Compound  System  Theory  Remark  Result
the reaction CH3CH(CH3)NCCH3* → CH3C(CH3)NCCH3* + H* on Al-terminated NiAl(100)  -  harmonic transition-state theory on rev-vdW-DF2  this method missed its lab check on barriers  decadic logarithm of the forward rate coefficient in s⁻¹ at 200 °C 4.5; decadic logarithm of the forward rate coefficient in s⁻¹ at 300 °C 5.9; decadic logarithm of the forward rate coefficient in s⁻¹ at 400 °C 6.9; log10(k$_{rev}$/s⁻¹) at 300 °C, per site at unit coverages 7.7
Mo(N(CH$_{3}$)$_{2}$)4* → Mo(CH$_{3}$NCH$_{2}$)(N(CH$_{3}$)$_{2}$)3* + H* on Mo(321) with 5.4 CH$_{3}$ nm⁻² preadsorbed  lateral cell area: 1.67 nm²  harmonic transition-state theory on rev-vdW-DF2  this method missed its lab check on clean surfaces' barriers; the layer rearranges into a higher form than its reference, and a lower one may exist; the search may have missed a lower arrangement of the layer; may be too fast, as any rise to the separated fragments isn't counted  decadic logarithm of the forward rate coefficient in s⁻¹ at 200 °C 8.4; decadic logarithm of the forward rate coefficient in s⁻¹ at 300 °C 9.3; decadic logarithm of the forward rate coefficient in s⁻¹ at 400 °C 10.0; common logarithm of the reaction probability per surface collision from the gas phase at 300 °C, layer blocking not included 0.0
the reaction AlCpI2* → AlCpI* + I* on Al/Ir-terminated IrAl(110)  -  harmonic transition-state theory on RPBE//rev-vdW-DF2  an adsorbate's ring lies on the surface, and has nearly left its metal; no saddle was found on the path  decadic logarithm of the forward rate coefficient in s⁻¹ at 200 °C 8.3; decadic logarithm of the forward rate coefficient in s⁻¹ at 300 °C 9.3; decadic logarithm of the forward rate coefficient in s⁻¹ at 400 °C 10.0; log10(k$_{rev}$/s⁻¹) at 300 °C, per site at unit coverages 4.8
Rh(cod)(Cp)* → Rh(cyclo-CCH$_{2}$CH$_{2}$CHCHCH$_{2}$CH$_{2}$CH)(Cp)* + H* step on Rh(100)  cod: 1,5-cyclooctadiene  harmonic transition-state theory on optB88-vdW//rev-vdW-DF2  the same calculation in rev-vdW-DF2 missed its lab check on barriers; only an estimate, as no saddle converged  decadic logarithm of the forward rate coefficient in s⁻¹ at 200 °C 7.7; decadic logarithm of the forward rate coefficient in s⁻¹ at 300 °C 8.5; decadic logarithm of the forward rate coefficient in s⁻¹ at 400 °C 9.0; log10 γ at 300 °C, γ = reaction probability per gas-surface collision 0.0
CHCHCCHCH* → CHCHCCHC* + H* on Ir(100)  -  harmonic transition-state theory on optB88-vdW//rev-vdW-DF2  the same calculation in rev-vdW-DF2 missed its lab check on barriers  decadic logarithm of the forward rate coefficient in s⁻¹ at 200 °C 1.3; decadic logarithm of the forward rate coefficient in s⁻¹ at 300 °C 3.4; decadic logarithm of the forward rate coefficient in s⁻¹ at 400 °C 4.9; log10(k$_{rev}$/s⁻¹) at 300 °C, per site at unit coverages 6.3
adsorbed CH$_{3}$C(CH)CH → adsorbed CH$_{3}$C(C)CH + adsorbed H on θ-CuAl$_{2}$(101) with Al/Cu termination  -  harmonic transition-state theory on rev-vdW-DF2  this method missed its lab check on barriers; the surface itself rearranges  decadic logarithm of the forward rate coefficient in s⁻¹ at 200 °C 1.6; decadic logarithm of the forward rate coefficient in s⁻¹ at 300 °C 3.6; decadic logarithm of the forward rate coefficient in s⁻¹ at 400 °C 5.0
reaction Ni(CH2CHCH2)(Cp)* → Ni(CH2CHCH)(Cp)* + H* on Ni/Si-terminated NiSi(111) precovered with 2.6 N(CH3)2 per nm²  lateral cell area: 1.16 nm²  harmonic transition-state theory on rev-vdW-DF2  this method missed its lab check on clean surfaces' barriers; the layer rearranges into a higher form than its reference, and a lower one may exist; the barrier may be too low, as DFT didn't follow the whole path; may be too fast, as any rise to the separated fragments isn't counted  decadic logarithm of the forward rate coefficient in s⁻¹ at 200 °C 1.7; decadic logarithm of the forward rate coefficient in s⁻¹ at 300 °C 3.7; decadic logarithm of the forward rate coefficient in s⁻¹ at 400 °C 5.1
reaction Ru(acac)2(CO)2* → Ru(acac)(CO)2* + acac* on Al-terminated RuAl(100) precovered with 14.9 Al per nm²  1.61 nm² cell, acac: acetylacetonate  harmonic transition-state theory on RPBE//rev-vdW-DF2  the program warned about an electronic state; an adsorbed state may be short-lived; the layer is metastable; DFT didn't follow the whole path; may be too fast, as any rise to the separated fragments isn't counted; the reactant is unbound in this method, so this means little  decadic logarithm of the forward rate coefficient in s⁻¹ at 200 °C 11.2; decadic logarithm of the forward rate coefficient in s⁻¹ at 300 °C 11.5; decadic logarithm of the forward rate coefficient in s⁻¹ at 400 °C 11.8